Calculated properties

Q: What does r²SCAN give for Si3Ge5 (space group R3m) (+3% biaxial strain in the (0001) plane)?
A: The strain energy is 22.29 meV/atom and the average of the two in-plane principal stresses (tension taken as positive) is 5.327 GPa.

Q: What does r²SCAN give for La2CdO4 (space group Cmce, #64)?
A: The strong optical absorption onset E_onset at 10 μm⁻¹ is 4.544 eV, the reflectance (589 nm) is 13.71 %, the refractive index at a wavelength of 589 nm is 2.176, the optical constant k at λ = 589 nm is 0.000, the refractive index at a wavelength of 193 nm is 2.318 and the optical constant k at λ = 193 nm is 1.322.

Q: What does LMBJ give for magnesium gallate (space group Pnma, #62) (shear strain of +3.38% between the [100] and [010] directions)?
A: The theoretical minimum direct band gap is 5.383 eV.

Q: What does SCAN+rVV10 give for Pd2Cd (space group P6_3/mmc, #194)?
A: The DOS near E_F (about ±0.2 eV) is 0.313 states/eV per atom.